{"compound": "PdBa₄P₂", "space_group": "I4̄2d, no. 122", "system": "Ir substitutional on Pd (IrPd), 1 in 4", "method": "GGA-PBEsol", "remark": "doubtful", "net spin magnetic moment per cell [μ_B]": 0.466, "largest local spin magnetic moment μ_spin [μ_B]": 0.044}
{"compound": "TlKCl₂", "space_group": "R3̄m, no. 166", "system": "neutral vacancy on the K sublattice (VK), 28-atom cell", "method": "DFT-LDA", "net spin magnetic moment per cell [μ_B]": 0.982, "largest local spin magnetic moment μ_spin [μ_B]": 0.080}
{"compound": "Ca3BSbO3", "space_group": "P63/mmc", "system": "Cl substituting for O, 1 in 18", "method": "HSE06 hybrid DFT", "remark": "doubtful", "net spin magnetic moment per cell [μ_B]": 0.500, "largest local spin magnetic moment μ_spin [μ_B]": 0.009}
{"compound": "BeLiAs", "space_group": "P6₃mc, no. 186", "system": "neutral vacancy on the As sublattice (VAs), 72-atom cell", "method": "TASK", "net spin magnetic moment per cell [μ_B]": 0.996, "largest local spin magnetic moment μ_spin [μ_B]": 0.232}
{"compound": "1T-HfS₂", "space_group": "P3̄m1, no. 164", "system": "Gd substitutional on Hf (GdHf), 1 in 9", "method": "optB88-vdW+U", "remark": "doubtful", "net spin magnetic moment per cell [μ_B]": 6.954, "largest local spin magnetic moment μ_spin [μ_B]": 6.854}
{"compound": "KCsS", "space_group": "P4/nmm, no. 129", "system": "neutral vacancy on the Cs sublattice (VCs), 24-atom cell", "method": "HSE06 hybrid DFT", "net spin magnetic moment per cell [μ_B]": 1, "largest local spin magnetic moment μ_spin [μ_B]": 0.159}
{"compound": "AlCrHfC", "space_group": "P6̄m2, no. 187", "system": "neutral native Al interstitial (Alᵢ), 32-atom cell", "method": "mBEEF", "remark": "doubtful", "net spin magnetic moment per cell [μ_B]": 15.69}
{"compound": "AgTiF₆", "space_group": "P1̄, no. 2", "system": "neutral native Ag interstitial (Agᵢ), 32-atom cell", "method": "SOGGA", "remark": "doubtful: the moment doesn't fit the electron count, so bands are partly filled on this k-mesh", "net spin magnetic moment per cell [μ_B]": 0.617, "largest local spin magnetic moment μ_spin [μ_B]": 0.377}
{"compound": "AlLa₃BeS₇", "space_group": "P6₃, no. 173", "system": "Bi substitutional on S (BiS) (site 1 of 3), 1 in 28", "method": "r²SCAN+rVV10", "net spin magnetic moment per cell [μ_B]": 1, "largest local spin magnetic moment μ_spin [μ_B]": 0.188}
{"compound": "ordered BiSbSe₁.₅Te₁.₅", "system": "neutral Bi antisite on the Te site (BiTe) (3-fold site) in a sheet, 20-atom cell", "method": "TASK", "net spin magnetic moment per cell [μ_B]": 1, "largest local spin magnetic moment μ_spin [μ_B]": 0.230}
{"compound": "Y3ScO6", "space_group": "No. 148", "system": "Na on the Sc site (site 1 of 2), 1 out of 4", "method": "r²SCAN+rVV10", "net spin magnetic moment per cell [μ_B]": 2, "largest local spin magnetic moment μ_spin [μ_B]": 0.201}
{"compound": "GdBaCl₅", "space_group": "C2/c, no. 15", "system": "neutral vacancy on the Cl sublattice (VCl) (site 1 of 3), 28-atom cell", "method": "r2SCAN meta-GGA", "net spin magnetic moment per cell [μ_B]": 27, "largest local spin magnetic moment μ_spin [μ_B]": 6.769}
{"compound": "GdSI", "system": "Cl substitutional on S (ClS) in a sheet, 1 in 12", "method": "r2SCAN meta-GGA", "net spin magnetic moment per cell [μ_B]": 83.01, "largest local spin magnetic moment μ_spin [μ_B]": 6.957}
{"compound": "Rb2CaThSe4", "space_group": "P2/m", "system": "neutral Th vacancy, 32-atom cell", "method": "r2SCAN meta-GGA", "net spin magnetic moment per cell [μ_B]": 4}
{"compound": "Cu2HgSnTe4", "space_group": "I-42m", "system": "Ti substituting for Hg, 1 in 4", "method": "SOGGA", "remark": "doubtful", "net spin magnetic moment per cell [μ_B]": 0.447, "largest local spin magnetic moment μ_spin [μ_B]": 0.397}
{"compound": "YGd₃O₆", "space_group": "R3̄, no. 148", "system": "N substitutional on O (NO) (site 2 of 2), 8.33% N", "method": "r2SCAN meta-GGA", "net spin magnetic moment per cell [μ_B]": 43, "largest local spin magnetic moment μ_spin [μ_B]": 6.932}